Calculated properties

Q: What does DFT-LDA give for Sc₂SiGeTe₆ (space group R3, rhombohedral)?
A: The lowest optical phonon at the zone centre (negative if imaginary) is 61.80 cm⁻¹.

Task: estimate the PBEsol+U result for CuBTeSe (space group Cc).
Answer: lowest optical phonon at the zone centre (negative if imaginary) 68.67 cm⁻¹, mean electronic relative permittivity 9.876 and long-wavelength refractive index (mean over directions) 3.143

Task: estimate the DFT (PBEsol) result for InCu₂Ta (space group Fm-3m, cubic) (on the lattice of TaOs2In).
Answer: lowest optical phonon at the zone centre (negative if imaginary) 115.7 cm⁻¹

Q: What does MACE-MPA-0 (machine-learned potential) give for Zn₃AgKO₄ (space group Cm, monoclinic) (+2.4% biaxial strain in the (010) plane)?
A: The lowest optical phonon at the zone centre (negative if imaginary) is 40.34 cm⁻¹.